First-principles data

compound & symmetry & system & method & remark & specific surface energy [J m⁻²] \\
\hline
(1 0 1)-oriented tetragonal PdPb2 surface & #140 & film thickness 4.5 Å & GGA-PBE & - & 0.47 \\
PdNiSi2 & P21/m & (010) surface, 6.7 Å film & MACE-MPA-0 (machine-learned potential) & - & 1.56 \\
(1 0 0)-oriented tetragonal PtBi2 surface & #139 & film thickness 6.8 Å & GGA-PBE & - & 0.54 \\
(0 1 0)-oriented orthorhombic HfTiCSi surface & #26 & film thickness 14.4 Å & r²SCAN & doubtful: it includes the strain energy of another functional's geometry & 2.14 \\
(1 0 0)-oriented tetragonal Sr4BiSb surface & #107 & film thickness 10.0 Å & GGA-PBEsol & - & 0.49 \\
hcp Rh & P63/mmc & (0001) surface, 17.5 Å film & GGA-PBEsol & - & 2.40 \\
(0 0 1)-oriented orthorhombic TiWAl surface & #42 & film thickness 7.0 Å & PET-OMat-S (machine-learned potential) & - & 2.10 \\
NaC & I41/acd & (110) surface, 11.8 Å film & r²SCAN & doubtful: it includes the strain energy of another functional's geometry & 0.50 \\